Simulation summary

At the HISS level, C on Si's site next to Ge on Si's site in alpha-quartz SiO2 (P3221) (net spin 0 μB at charge 0 and 1 μB at charge -1) (remark: one charge is never the lowest (negative U); this method missed its lab check) shows a (0/−) acceptor level above the valence band of 7.69 eV and a (0/−) acceptor level below the conduction band of 1.29 eV.

At the DD-r2SCAN level, the Ca–Ga complex (Ca_Ga–Ga_i) in gallium nitride (in its lowest form at each charge) (remark: not checked against measurements) shows a (2+/0) transition level above the valence band of 3.34 eV, a pressure coefficient of the energy separation from the VBM up to the (+2/0) level of 26 meV/GPa and a pressure coefficient of E_C − ε(+2/0) of 11 meV/GPa.

According to DD-r2SCAN, vanadium incorporated on the Al sublattice in aluminum nitride (net spin 0 μB at charge +2 and 1 μB at charge +1) has a (2+/+) double donor level above the valence band of 1.64 eV and a (2+/+) double donor level below the conduction band of 5.01 eV.